First-principles data

Within DFT-r2SCAN, BaPtWO6 (P312) (remark: without LO-TO splitting) is found to have an ω_max(Γ) of 762 cm^-1.